(0 1 0) Zn5S2SeTe2 surface (Cm), thickness t = 4.0 Å by HSE12 -> theoretical band gap 3.89 eV
(0 1 0) BaRu2O6 surface (Pbam), thickness t = 10.1 Å by hybrid DFT (HSE06) -> theoretical band gap 0.00 eV
NiCu, film with its surfaces parallel to the (001) planes, thickness ~12 Å, Mn replacing the outermost Cu atoms by hybrid DFT (HSE06) -> theoretical band gap 0.00 eV
(3 1 1) PtAg3 surface (Pm-3m), thickness t = 3.6 Å by DFT (r2SCAN) -> theoretical band gap 0.00 eV
Pd3Te4 (R-3m) by DFT (PBEsol) -> theoretical band gap 0.00 eV; vs measured: Pd1.5Te2 (alloy): band gap = 0 eV (a metal, no gap)
MoCu (P4/mmm), (101) surface, 8.7 Å film by DFT (PBEsol) -> theoretical band gap 0.00 eV
RhIn3 (Pnma) by optPBE-vdW -> theoretical band gap 0.00 eV
(1 0 0) Pt4Cu3 surface (I4/mmm), thickness t = 6.8 Å by hybrid DFT (HSE06) -> theoretical band gap 0.00 eV
Al6AsSb5 (C2), (100) surface, 19.3 Å film by hybrid DFT (HSE06) -> theoretical band gap 1.21 eV
(11-20) BaAg2 surface (P6/mmm), thickness t = 14.4 Å by HSE12 -> theoretical band gap 0.00 eV
(10-10) IrNi5 surface (P-62m), thickness t = 3.8 Å by hybrid DFT (HSE06) -> theoretical band gap 0.00 eV
Heusler TiPd2Sn (Fm-3m) by DFT (r2SCAN) -> theoretical band gap 0.00 eV
Sr3ZnTa2O9 (P-3m1) by DFT (LDA) -> theoretical band gap 3.36 eV
(0 0 1) NiAu2 surface (C2/m), thickness t = 20.1 Å by hybrid DFT (HSE06) -> theoretical band gap 0.00 eV
SnGe3O4 (P1) by revTPSS -> theoretical band gap 1.72 eV
(1 1 0) Fe5Ga surface (C2/m), thickness t = 10.4 Å by hybrid DFT (HSE06) -> theoretical band gap 0.00 eV
(1 0 0) ZrNi2Cu surface (I4/mmm), thickness t = 3.8 Å by DFT (PBEsol) -> theoretical band gap 0.00 eV
(1 1 0) FeCo4 surface (I4/m), thickness t = 4.4 Å by DFT (PBEsol) -> theoretical band gap 0.00 eV
Cu2CrS4 (P-42m) by hybrid DFT (HSE06) -> theoretical band gap 1.15 eV
In4Se5S3 (Cm) by DFT (LDA) -> theoretical band gap 0.00 eV
Ba2Sc2Au2Te3Se3 (Pm) by DFT (PBEsol) -> theoretical band gap 0.29 eV
(10-10) Hf3Ir2CuAl3 surface (P-62m), thickness t = 12.4 Å by DFT (r2SCAN) -> theoretical band gap 0.00 eV
LiAgCuPS4 (Aem2) by hybrid DFT (HSE06) -> theoretical band gap 3.01 eV
Sr2Ni3 (Immm) by HISS -> theoretical band gap 0.00 eV
(11-20) FeCo4Ni surface (P3m1), thickness t = 4.9 Å by DFT (r2SCAN) -> theoretical band gap 0.00 eV
(0 1 0) CuP4 surface (P2_1/c), thickness t = 7.3 Å by v2-sregTM -> theoretical band gap 0.00 eV
InGaAl2B2Sb6 (C2) by hybrid DFT (HSE06) -> theoretical band gap 0.40 eV
Hf2TaCo4Ge2Si2 (Imm2) by hybrid DFT (HSE06) -> theoretical band gap 0.00 eV
AgCu4 (I4/mmm) by DFT (r2SCAN) -> theoretical band gap 0.00 eV
Pb2HgO2Cl2 (C2/m) by hybrid DFT (HSE06) -> theoretical band gap 3.20 eV
BaSr2Mg2In2 (R-3m) by r²SCAN+SOC -> theoretical band gap 0.00 eV
Ti3Cu2O (P4_132) by hybrid DFT (HSE06) -> theoretical band gap 0.00 eV